Relaxed structures from a DFT study of atomic H adsorbed on Al/Ir-terminated IrAl(110) precovered with 2.9 N(CH3)2 per nm²

They can include metastable forms and reference structures, such as a clean host or a free molecule. Learned potentials proposed many of the starting structures, and made any amorphous part.

A slab (Al32C6H19Ir32N3), relaxed in rev-vdW-DF2 with the first 32 atoms held:
92
Lattice="10.4141 0 0 -3.4714 9.8185 0 0 0 22.5" pbc="T T F"
Ir 0.868 1.227 6
Al 3.471 1.227 6
Ir 6.075 1.227 6
Al 8.678 1.227 6
Al 0 3.682 6
Ir 2.603 3.682 6
Al 5.207 3.682 6
Ir 7.81 3.682 6
Ir -0.868 6.136 6
Al 1.736 6.136 6
Ir 4.339 6.136 6
Al 6.943 6.136 6
Al -1.736 8.591 6
Ir 0.868 8.591 6
Al 3.471 8.591 6
Ir 6.075 8.591 6
Al 0 0 8.126
Ir 2.603 0 8.126
Al 5.207 0 8.126
Ir 7.81 0 8.126
Ir -0.868 2.455 8.126
Al 1.736 2.455 8.126
Ir 4.339 2.455 8.126
Al 6.943 2.455 8.126
Al -1.736 4.909 8.126
Ir 0.868 4.909 8.126
Al 3.471 4.909 8.126
Ir 6.075 4.909 8.126
Ir -2.603 7.364 8.126
Al 0 7.364 8.126
Ir 2.603 7.364 8.126
Al 5.207 7.364 8.126
Ir 0.84 1.236 10.231
Ir 6.057 1.254 10.223
Ir 2.616 3.681 10.209
Ir 7.821 3.669 10.226
Ir 4.301 6.145 10.22
Al 6.938 6.144 10.24
Ir -0.903 6.159 10.207
Ir 0.88 8.579 10.196
Ir 6.101 8.597 10.203
Al 3.471 1.249 10.272
Al 8.675 1.23 10.278
Al -0.029 3.664 10.267
Al 5.204 3.684 10.271
Al 1.722 6.128 10.266
Al -1.732 8.618 10.271
Al 3.454 8.576 10.255
Ir 0.783 4.897 12.234
Ir 6.043 4.989 12.222
Ir 4.261 9.805 12.229
Ir 2.592 0.052 12.261
Al 5.206 7.431 12.336
Ir 9.399 2.445 12.38
Al 1.736 2.511 12.365
Ir 4.288 2.594 12.363
Al -0.088 7.396 12.441
Ir 2.449 7.355 12.359
Ir 7.779 7.416 12.374
Al 1.675 9.796 12.355
Al 8.628 4.917 12.472
Al 0.032 0.012 12.695
Al 6.876 2.456 12.651
Al 3.448 4.968 12.663
H -2.409 7.283 13.98
N -0.428 1.223 14.19
N 5.6 2.42 14.188
N 3.043 6.193 14.186
H 8.07 0.299 14.393
H 5.86 4.527 14.431
H 1.138 5.254 14.438
H 5.493 0.32 14.604
H 1.525 1.984 14.623
H 4.993 6.99 14.59
C 8.835 0.82 15.015
C 5.587 3.629 15.029
C 1.895 5.814 15.032
C 5.323 1.296 15.091
C 0.552 1.808 15.114
C 4.016 6.831 15.08
H 4.278 1.319 15.446
H 3.647 7.808 15.439
H 8.353 1.697 15.487
H 0.188 2.767 15.523
H 4.587 3.801 15.469
H 1.399 6.704 15.461
H 9.162 0.118 15.808
H 6.327 3.533 15.848
H 2.234 5.157 15.858
H 0.747 1.109 15.951
H 5.998 1.335 15.968
H 4.209 6.185 15.958

A slab (Al32C6H19Ir32N3), relaxed in rev-vdW-DF2 with the first 32 atoms held:
92
Lattice="10.4141 0 0 -3.4714 9.8185 0 0 0 22.5" pbc="T T F"
Ir 0.868 1.227 6
Al 3.471 1.227 6
Ir 6.075 1.227 6
Al 8.678 1.227 6
Al 0 3.682 6
Ir 2.603 3.682 6
Al 5.207 3.682 6
Ir 7.81 3.682 6
Ir -0.868 6.136 6
Al 1.736 6.136 6
Ir 4.339 6.136 6
Al 6.943 6.136 6
Al -1.736 8.591 6
Ir 0.868 8.591 6
Al 3.471 8.591 6
Ir 6.075 8.591 6
Al 0 0 8.126
Ir 2.603 0 8.126
Al 5.207 0 8.126
Ir 7.81 0 8.126
Ir -0.868 2.455 8.126
Al 1.736 2.455 8.126
Ir 4.339 2.455 8.126
Al 6.943 2.455 8.126
Al -1.736 4.909 8.126
Ir 0.868 4.909 8.126
Al 3.471 4.909 8.126
Ir 6.075 4.909 8.126
Ir -2.603 7.364 8.126
Al 0 7.364 8.126
Ir 2.603 7.364 8.126
Al 5.207 7.364 8.126
Ir 0.895 1.23 10.199
Ir 6.057 1.238 10.221
Al 8.691 1.236 10.224
Ir 2.584 3.68 10.222
Ir 7.816 3.673 10.201
Ir -0.864 6.129 10.2
Ir 4.339 6.15 10.215
Ir 0.901 8.582 10.23
Ir 6.094 8.563 10.209
Al 3.479 1.232 10.277
Al 5.181 3.646 10.274
Al -0.001 3.661 10.278
Al 6.944 6.128 10.261
Al 1.766 6.156 10.29
Al -1.741 8.557 10.262
Al 3.478 8.597 10.282
Ir 7.918 0.026 12.216
Ir 6.092 4.829 12.237
Ir -0.835 9.731 12.235
Al 0.074 0.008 12.344
Ir -0.848 2.407 12.281
Ir 0.925 4.886 12.33
Ir 7.853 7.199 12.349
Ir 4.37 2.297 12.38
Al 3.514 4.91 12.359
Al -0.005 7.276 12.365
Ir 2.765 7.366 12.368
Al 6.952 2.401 12.51
Al -1.655 4.83 12.453
Al 1.725 2.498 12.716
Al 5.275 7.403 12.66
Al 1.803 9.758 12.681
H 0.635 5.091 13.916
N 3.043 2.428 14.193
N 6.557 7.36 14.181
N 2.143 8.526 14.214
H 2.772 0.314 14.377
H 6.247 5.248 14.387
H 4.057 9.409 14.526
H 3.16 4.516 14.646
H 0.164 7.78 14.576
H 6.714 9.447 14.632
C 3.038 1.201 15.003
C 6.548 6.132 14.998
C 3.296 3.534 15.127
C 1.141 7.896 15.08
C 6.863 8.461 15.103
C 3.282 8.858 15.092
H 7.544 5.92 15.426
H 1.47 6.897 15.415
H 4.028 1.01 15.456
H 4.322 3.479 15.532
H 3.737 7.943 15.514
H -2.508 8.402 15.461
H 2.279 1.277 15.808
H 5.812 6.23 15.821
H 2.941 9.501 15.928
H 2.574 3.494 15.965
H 6.187 8.423 15.979
H 0.955 8.527 15.971

A slab (Al32C6H19Ir32N3), relaxed in rev-vdW-DF2 with the first 32 atoms held:
92
Lattice="10.4141 0 0 -3.4714 9.8185 0 0 0 22.5" pbc="T T F"
Ir 0.868 1.227 6
Al 3.471 1.227 6
Ir 6.075 1.227 6
Al 8.678 1.227 6
Al 0 3.682 6
Ir 2.603 3.682 6
Al 5.207 3.682 6
Ir 7.81 3.682 6
Ir -0.868 6.136 6
Al 1.736 6.136 6
Ir 4.339 6.136 6
Al 6.943 6.136 6
Al -1.736 8.591 6
Ir 0.868 8.591 6
Al 3.471 8.591 6
Ir 6.075 8.591 6
Al 0 0 8.126
Ir 2.603 0 8.126
Al 5.207 0 8.126
Ir 7.81 0 8.126
Ir -0.868 2.455 8.126
Al 1.736 2.455 8.126
Ir 4.339 2.455 8.126
Al 6.943 2.455 8.126
Al -1.736 4.909 8.126
Ir 0.868 4.909 8.126
Al 3.471 4.909 8.126
Ir 6.075 4.909 8.126
Ir -2.603 7.364 8.126
Al 0 7.364 8.126
Ir 2.603 7.364 8.126
Al 5.207 7.364 8.126
Ir 0.843 1.225 10.208
Al 3.463 1.215 10.204
Ir 6.083 1.24 10.188
Ir 2.596 3.695 10.171
Ir 7.814 3.673 10.229
Ir 4.344 6.147 10.231
Ir -0.89 6.166 10.219
Ir 0.871 8.568 10.217
Ir 6.1 8.58 10.241
Al 8.68 1.216 10.275
Al -0.031 3.658 10.258
Al 5.223 3.692 10.268
Al 1.724 6.147 10.265
Al 6.926 6.127 10.32
Al -1.737 8.601 10.287
Al 3.463 8.57 10.275
Ir 2.625 0.056 12.235
Ir 4.285 2.429 12.2
Ir 0.838 4.866 12.222
Ir 7.733 0 12.252
Ir 9.404 2.432 12.346
Al 1.715 2.469 12.346
Al 5.198 0.038 12.354
Al -1.74 4.933 12.359
Al 3.438 4.879 12.415
Ir 5.955 4.897 12.378
Ir 2.591 7.261 12.371
Ir 7.795 7.398 12.405
Al 5.179 7.366 12.504
Al 0.074 0.005 12.686
Al 6.889 2.501 12.731
Al -0.062 7.444 12.675
H -2.386 7.271 14.009
N -0.424 1.2 14.181
N 1.237 7.387 14.173
N 6.501 3.736 14.253
H 8.089 0.227 14.386
H 1.019 5.264 14.375
H 4.559 2.91 14.541
H 1.511 1.996 14.623
H 8.499 4.386 14.631
H 1.299 9.479 14.624
C 8.85 0.763 15.005
C 1.252 6.162 14.995
C 0.541 1.801 15.111
C 5.331 3.459 15.109
C 7.511 4.352 15.123
C 1.457 8.501 15.108
H 7.224 5.379 15.409
H 8.346 1.615 15.495
H 0.159 2.751 15.524
H 4.883 4.395 15.493
H 2.241 6.003 15.464
H 2.48 8.472 15.523
H 9.193 0.053 15.783
H 0.482 6.23 15.79
H 0.748 1.104 15.947
H 0.728 8.445 15.939
H 5.64 2.837 15.973
H 7.638 3.748 16.042

A slab (Al32C6H19Ir32N3), relaxed in rev-vdW-DF2 with the first 32 atoms held:
92
Lattice="10.4141 0 0 -3.4714 9.8185 0 0 0 22.5" pbc="T T F"
Ir 0.868 1.227 6
Al 3.471 1.227 6
Ir 6.075 1.227 6
Al 8.678 1.227 6
Al 0 3.682 6
Ir 2.603 3.682 6
Al 5.207 3.682 6
Ir 7.81 3.682 6
Ir -0.868 6.136 6
Al 1.736 6.136 6
Ir 4.339 6.136 6
Al 6.943 6.136 6
Al -1.736 8.591 6
Ir 0.868 8.591 6
Al 3.471 8.591 6
Ir 6.075 8.591 6
Al 0 0 8.126
Ir 2.603 0 8.126
Al 5.207 0 8.126
Ir 7.81 0 8.126
Ir -0.868 2.455 8.126
Al 1.736 2.455 8.126
Ir 4.339 2.455 8.126
Al 6.943 2.455 8.126
Al -1.736 4.909 8.126
Ir 0.868 4.909 8.126
Al 3.471 4.909 8.126
Ir 6.075 4.909 8.126
Ir -2.603 7.364 8.126
Al 0 7.364 8.126
Ir 2.603 7.364 8.126
Al 5.207 7.364 8.126
Ir 0.886 1.203 10.231
Ir 6.107 1.201 10.207
Ir 2.599 3.693 10.209
Ir 7.795 3.689 10.195
Ir -0.838 6.128 10.222
Ir 4.36 6.104 10.22
Ir 0.852 8.596 10.226
Al 3.48 8.589 10.24
Ir 6.071 8.617 10.204
Al 3.464 1.193 10.267
Al 8.702 1.239 10.271
Al 0.02 3.688 10.272
Al 5.204 3.665 10.266
Al 1.738 6.133 10.271
Al 6.934 6.114 10.254
Al -1.732 8.588 10.278
Ir 4.356 2.368 12.234
Ir 7.823 7.284 12.228
Ir 2.689 7.359 12.222
Ir -0.815 2.459 12.261
Al 5.271 7.385 12.336
Al 7.003 2.381 12.441
Al 1.788 2.472 12.365
Ir 6.117 4.758 12.359
Al 8.677 4.844 12.354
Ir 1.016 4.906 12.363
Ir -0.828 9.675 12.381
Ir 4.399 9.805 12.373
Al 1.759 9.771 12.472
Al 0.001 0.032 12.696
Al 3.534 4.904 12.661
Al 0.022 7.299 12.651
H 7.657 0.163 13.977
N 1.295 0.001 14.19
N 4.822 4.928 14.185
N 0.413 6.085 14.187
H 4.569 2.819 14.433
H 2.313 7.032 14.431
H -2.406 7.704 14.392
H 1.362 2.095 14.624
H -1.531 5.282 14.604
H 4.926 7.031 14.593
C 4.845 3.717 15.028
C 1.558 6.475 15.029
C -2.171 8.6 15.015
C 1.516 1.12 15.116
C -0.554 5.448 15.091
C 5.099 6.057 15.082
H -0.183 4.47 15.446
H 6.143 6.032 15.442
H 2.538 1.094 15.533
H 5.849 3.544 15.458
H 2.053 5.589 15.468
H -1.184 8.438 15.486
H 1.22 7.14 15.849
H -2.942 8.671 15.808
H 0.786 1.072 15.948
H 4.113 3.817 15.854
H 4.424 6.022 15.959
H -0.743 6.097 15.968

A slab (Al32C6H18Ir32N3), relaxed in rev-vdW-DF2 with the first 32 atoms held:
91
Lattice="10.4141 0 0 -3.4714 9.8185 0 0 0 22.5" pbc="T T F"
Ir 0.868 1.227 6
Al 3.471 1.227 6
Ir 6.075 1.227 6
Al 8.678 1.227 6
Al 0 3.682 6
Ir 2.603 3.682 6
Al 5.207 3.682 6
Ir 7.81 3.682 6
Ir -0.868 6.136 6
Al 1.736 6.136 6
Ir 4.339 6.136 6
Al 6.943 6.136 6
Al -1.736 8.591 6
Ir 0.868 8.591 6
Al 3.471 8.591 6
Ir 6.075 8.591 6
Al 0 0 8.126
Ir 2.603 0 8.126
Al 5.207 0 8.126
Ir 7.81 0 8.126
Ir -0.868 2.455 8.126
Al 1.736 2.455 8.126
Ir 4.339 2.455 8.126
Al 6.943 2.455 8.126
Al -1.736 4.909 8.126
Ir 0.868 4.909 8.126
Al 3.471 4.909 8.126
Ir 6.075 4.909 8.126
Ir -2.603 7.364 8.126
Al 0 7.364 8.126
Ir 2.603 7.364 8.126
Al 5.207 7.364 8.126
Ir 0.838 1.233 10.222
Ir 6.052 1.256 10.229
Ir 2.618 3.679 10.214
Ir 7.823 3.671 10.223
Ir -0.876 6.14 10.2
Ir 4.305 6.145 10.213
Al 6.951 6.159 10.232
Ir 0.878 8.577 10.194
Ir 6.068 8.619 10.192
Al 3.466 1.242 10.284
Al 8.669 1.238 10.283
Al -0.03 3.656 10.273
Al 5.206 3.687 10.283
Al 1.729 6.128 10.267
Al -1.744 8.598 10.259
Al 3.446 8.576 10.26
Ir 0.788 4.893 12.237
Ir 6.064 5.016 12.215
Ir 4.252 9.812 12.235
Ir 2.553 0.015 12.258
Al 5.212 7.439 12.348
Ir 7.782 7.406 12.282
Ir 9.391 2.442 12.384
Al 1.73 2.489 12.36
Ir 4.283 2.589 12.37
Ir 2.448 7.352 12.355
Al 1.653 9.79 12.354
Al 8.626 4.923 12.505
Al -0.096 7.393 12.479
Al 0.026 0.001 12.73
Al 6.866 2.486 12.675
Al 3.478 4.977 12.655
N 9.963 1.24 14.202
N 5.581 2.401 14.206
N 3.032 6.18 14.181
H 8.05 0.312 14.408
H 1.138 5.2 14.394
H 5.786 4.501 14.507
H 5.526 0.289 14.578
H 1.508 1.984 14.629
H 4.961 7 14.624
C 8.808 0.847 15.027
C 1.878 5.771 15.002
C 5.316 1.25 15.079
C 0.532 1.829 15.121
C 5.524 3.589 15.078
C 3.98 6.825 15.098
H 4.265 1.236 15.415
H 1.355 6.644 15.432
H 8.318 1.728 15.48
H 0.178 2.799 15.513
H 4.512 3.72 15.506
H 3.59 7.795 15.456
H 9.131 0.158 15.833
H 2.214 5.108 15.824
H 6.249 3.484 15.91
H 0.716 1.142 15.969
H 5.974 1.287 15.97
H 4.164 6.175 15.975
